{"formula": "NaSbF₆", "sg": "Fm-3m, cubic", "xc": "DFT (PBEsol)", "mean electron effective mass [m_e]": 0.93}
{"formula": "GeSiO4", "sg": "C2", "case": "-3.6% biaxial strain in the (001) plane", "xc": "DFT (PBE)", "mean electron effective mass [m_e]": 0.58}
{"formula": "NiBr₂ (nickel bromide)", "sg": "R-3m, rhombohedral", "xc": "vdW-DF-C09", "remark": "doubtful", "mean electron effective mass [m_e]": 1.13}
{"formula": "GeSnBr₂I₂", "sg": "R3m, rhombohedral", "case": "uniaxial strain ε = +2.4% along [1-100]", "xc": "DFT (PBE)", "mean electron effective mass [m_e]": 0.38}
{"formula": "Pb₃Hf₂ZrO₉ (lead hafnium zirconium oxide)", "sg": "P4/mmm, tetragonal", "xc": "DFT (PBE)", "remark": "doubtful", "mean electron effective mass [m_e]": 0.28}
{"formula": "BaSrTi₂O₆ (barium strontium titanium oxide)", "sg": "Pmm2, orthorhombic", "case": "at p = 3 GPa", "xc": "GLLB-SC", "mean electron effective mass [m_e]": 0.78}
{"formula": "InAlSb2", "sg": "P3m1", "xc": "TASK", "mean electron effective mass [m_e]": 0.12}
{"formula": "Bi₂FeAlO₆ (bismuth iron aluminum oxide)", "sg": "R3, rhombohedral", "xc": "DFT (PBE)", "remark": "doubtful", "mean electron effective mass [m_e]": 5.11}
{"formula": "orthorhombic Ta₃N₅", "case": "(001) biaxial strain, ε∥ = +1.6%, ε⊥ = 0", "xc": "DFT (PBE)", "mean electron effective mass [m_e]": 0.45}
{"formula": "Sc₃Ga₂N₅ (scandium gallium nitride)", "sg": "C2/m, monoclinic", "xc": "DFT (PBEsol)", "mean electron effective mass [m_e]": 0.46}
{"formula": "LiLaTi₂O₆ (lithium lanthanum titanium oxide)", "sg": "I-42m, tetragonal", "case": "at p = 3 GPa", "xc": "r2SCAN meta-GGA", "remark": "doubtful", "mean electron effective mass [m_e]": 0.78}
{"formula": "PbTi₂SiO₈", "sg": "P3m1, trigonal", "case": "at p = 4 GPa", "xc": "r2SCAN meta-GGA", "mean electron effective mass [m_e]": 0.85}
{"formula": "ZrWO5", "sg": "I4mm", "xc": "DFT (PBE)", "mean electron effective mass [m_e]": 0.44}
{"formula": "SnSi4Ge5", "sg": "Cm", "xc": "GLLB-SC", "mean electron effective mass [m_e]": 0.22}
{"formula": "WSeS", "sg": "P-6m2", "case": "+1.2% biaxial strain in the (0001) plane", "xc": "DFT-LDA", "mean electron effective mass [m_e]": 0.61}
{"formula": "2H-WSe₂", "case": "shear strain of +4.5% between the [1-100] and [0001] directions", "xc": "GFN1-xTB (tight binding)", "remark": "doubtful", "mean electron effective mass [m_e]": 0.55}